Calculated properties

At the HSE06 on r²SCAN geometries level, an O atom (bonded to 1 Ga and 3 Zn; 3.51 Å from the defect) at an O vacancy (charge 0; the missing O was bonded to 2 In and 2 Zn; nearest metals In at 1.5 Å, Zn at 2.3 Å, In at 2.3 Å, Zn at 3.3 Å and Ga at 3.4 Å) in amorphous InGaZnO4 of low density (5.24 g/cm³) (remark: such values missed their lab check; a learned potential made the glass) shows an electric quadrupole coupling constant C_Q of the O-17 nucleus of -3.43 MHz.